Calculated properties

* Ba$_{2}$SiS$_{4}$ (space group P2$_{1}$/m): DFT (r2SCAN) ε$_{s}$ 12.1